Computed values

At the r2SCAN+rVV10 with HSE06 band edges level, tetragonal HgCdTe2(001) [zincblende (100)] on a cubic BAs(100) substrate shows a valence band step from BAs to HgCdTe2 of -0.420 eV and a conduction band step from BAs to HgCdTe2 of -1.74 eV.
At the r2SCAN+rVV10 level, cubic YH2(110) deposited on zircon-type HfSiO4(101) (remark: this method failed a lab check: work of separation) shows a work of separation (WoS) of 2.21 J/m².
According to r2SCAN+rVV10 with HSE06 band edges, orthorhombic Ca2SiO4(100) on a tetragonal BaTiO3(110) substrate has a valence band step from BaTiO3 to Ca2SiO4 of 0.0854 eV and a conduction band step from BaTiO3 to Ca2SiO4 of 2.73 eV.
According to r2SCAN+rVV10, cubic LaSb(100) deposited on orthorhombic SrZnO2(101) has a shortest interfacial contact distance of 2.36 Å and an interface dipole (ID) of 1.72 eV.
According to r2SCAN+rVV10, face-centered cubic Pt(111) deposited on hexagonal MoS2(0001) (remark: this method failed a lab check: work of separation) has a work of separation (WoS) of 1.04 J/m².
According to r2SCAN+rVV10, cubic MgAl2O4(110) deposited on cubic Cu3NbSe4(110) has a work of separation (WoS) of 0.981 J/m², a shortest interfacial contact distance of 1.93 Å and an interface dipole (ID) of 0.658 eV.
According to r2SCAN+rVV10 with HSE06 band edges, P-3m1 CaCd2Sb2(0001) on Fm-3m Li2O(111) has a valence band step from Li2O to CaCd2Sb2 of 2.30 eV and a conduction band step from Li2O to CaCd2Sb2 of -3.79 eV.
According to r2SCAN+rVV10, C49 HfGe2(010) deposited on fcc Cu(111), coincidence cell 4 has a work of separation (WoS) of 2.74 J/m², a shortest interfacial contact distance of 2.47 Å and a work function of HfGe2 minus that of Cu of -0.481 eV.
At the r2SCAN+rVV10 with HSE06 band edges level, Fm-3m NbC(100) on P42/mnm GeO2(100) (remark: this method failed a lab check: a barrier's change between two metals on one substrate) shows a barrier height ΦBn of -0.0186 eV and a barrier height ΦBp of 3.77 eV.
According to r2SCAN+rVV10 with HSE06 band edges, P4/mmm TiAl(110) on P-3m1 MgBe2N2(10-11) (remark: this method failed a lab check: a barrier's change between two metals on one substrate) has a barrier height ΦBn of 3.03 eV and a barrier height ΦBp of 2.39 eV.
At the r2SCAN+rVV10 level, cubic BN(100) deposited on monoclinic In2Ge2O7(010) shows a work of separation (WoS) of 2.38 J/m², a shortest interfacial contact distance of 1.39 Å and an interface dipole (ID) of 0.456 eV.
According to r2SCAN+rVV10 with HSE06 band edges, D03 LaMg3(100)/tetragonal SrHCl(001) (remark: this method failed a lab check: a barrier's change between two metals on one substrate) has a barrier height ΦBn of 0.910 eV and a barrier height ΦBp of 4.13 eV.
According to r2SCAN+rVV10, tetragonal WB(001) deposited on orthorhombic Ag3PS4(010) has a shortest interfacial contact distance of 2.39 Å and an interface dipole (ID) of -0.330 eV.
At the r2SCAN+rVV10 level, fcc Cu(111) deposited on trigonal SnS2(0001) (remark: this method failed a lab check: work of separation) shows a work of separation (WoS) of 1.22 J/m².
At the r2SCAN+rVV10 level, rhombohedral CaSnF6(01-12) deposited on orthorhombic SrZnO2(001) shows a work of separation (WoS) of 1.25 J/m², a shortest interfacial contact distance of 2.27 Å and an interface dipole (ID) of 0.616 eV.
According to HSE06 with spin–orbit coupling, the In0.1875Al0.8125As0.9375Sb0.0625/In0.6875Al0.125Ga0.1875As interface, (001) orientation, at the in-plane lattice constant of InP has a conduction band step from In0.1875Al0.8125As0.9375Sb0.0625 to In0.6875Al0.125Ga0.1875As of -0.733 eV, a valence band step from In0.6875Al0.125Ga0.1875As to In0.1875Al0.8125As0.9375Sb0.0625 of -0.216 eV, a computed band gap of In0.1875Al0.8125As0.9375Sb0.0625 of 1.66 eV and a computed band gap of In0.6875Al0.125Ga0.1875As of 0.708 eV.
According to HSE06 with spin–orbit coupling, the In0.25Ga0.75As0.3125Sb0.6875/In0.5Al0.125Ga0.375As0.125Sb0.875 interface, (001) orientation, at the in-plane lattice constant of InAs has a conduction band step from In0.25Ga0.75As0.3125Sb0.6875 to In0.5Al0.125Ga0.375As0.125Sb0.875 of 0.258 eV, a valence band step from In0.5Al0.125Ga0.375As0.125Sb0.875 to In0.25Ga0.75As0.3125Sb0.6875 of -0.135 eV, a computed band gap of In0.25Ga0.75As0.3125Sb0.6875 of 0.336 eV and a computed band gap of In0.5Al0.125Ga0.375As0.125Sb0.875 of 0.459 eV.
According to r2SCAN+rVV10, monolayer CdPSe3 stacked on monolayer GeI2 has an interlayer binding energy per unit area of 11.1 meV/Å², a van der Waals gap of 3.69 Å and an interfacial dipole shift of 0.0194 eV.
According to r²SCAN, Zr3Zn3N (Fd-3m) has a density ρ of 7.29 g/cm3, an energy relative to competing phases of -23 meV atom⁻¹, a cohesive energy of the solid of 4.60 eV per atom and a density of states at the Fermi level of 0.54 per eV per atom.
According to r2SCAN+rVV10, orthorhombic NiGe(101) deposited on cubic AlAs(110) has a shortest interfacial contact distance of 2.31 Å and an interface dipole (ID) of 0.0475 eV.
According to r2SCAN+rVV10, rhombohedral BaGeF6(11-20) deposited on rhombohedral KLaTe2(01-12), coincidence cell 2 has a work of separation (WoS) of 0.253 J/m², a shortest interfacial contact distance of 2.58 Å and an interface dipole (ID) of -0.733 eV.
At the HSE06 with r2SCAN's spin-orbit shift level, monolayer MoxW1−xTe2 (x = 0.75) stacked on monolayer PtSeS shows a computed band gap of PtSeS of 2.11 eV and a computed band gap of Mo0.75W0.25Te2 of 1.33 eV.
According to r²SCAN, a (010)-oriented surface of Cu23Ag17 (P1) has a surface energy σ of 1.14 J/m².
At the r2SCAN+rVV10 level, tetragonal MnPd(001) deposited on tetragonal MgAs4(101) shows a shortest interfacial contact distance of 2.46 Å and an interface dipole (ID) of 0.249 eV.